According to r²SCAN-L, tetragonal GaMoNbSc [P4mm] (under biaxial strain of -0.5% in the (110) plane) has a near-Fermi-level density of states (DOS, window half-width ≈ 0.2 eV) of 0.715 states/eV per atom, an avg. Fermi velocity vF of 3.084 10⁵ m/s, an E(ε) − E(0) of 0.869 meV per atom and an average in-plane stress (tensile positive) of -1.093 GPa. According to PET-OMAD-S (machine-learned potential), tetragonal Al₃PtSr [I4mm] has a single-crystal elastic constant C44 of 40.38 GPa, a Poisson's ratio νH in the Hill approximation of 0.307, a polycrystalline longitudinal sound velocity of 4.442 km/s, a vt (polycrystal) of 2.344 km/s and a Debye temperature ΘD from the average sound velocity of 285.3 K.